Calculated properties

| formula | symmetry | case | functional | calculated band gap [eV] |
|---|---|---|---|---|
| monoclinic CaY3Bi4 | P2/c, no. 13 | - | HSE06 | 0.00 |
| ZrTaC | - | (110) film, about 9 Å thick (on the ordered crystal's own axes) | HSE06 | 0.00 |
| cubic BaAuGa(001) | P213, no. 198 | 13.8-Å-thick slab | r2SCAN | 0.00 |
| Y3AgAl3Ge2 | P-62m | (10-10) surface, 12.1 Å film | r2SCAN | 0.00 |